Simulation summary

Q: What does ΔSCF with r²SCAN (spin-purified singlet) give for the C_B(-1,-1) C_B(0,0) C_B(1,1) C_N(-1,-1) C_N(-2,-2) C_N(0,0) O_N(-1,0) Be_B(1,0) defect complex in hBN under (+0.5, +0.5)% strain?
A: The zero-phonon line is 2.638 eV.

Task: estimate the PBE result for NV⁻ in 3C-SiC with cap Ge+Ge+Ge at (−2, −2, +2)% strain.
Answer: zero-phonon line 1.209 eV, radiative lifetime 61.1 ns and Stark dipole along z 1.72 D